{"formula": "Ni8Sb", "sg": "I4/mmm", "case": "(101) surface, 12.9 Å film", "xc": "PBEsol", "γ_surf [J/m²]": 2.27}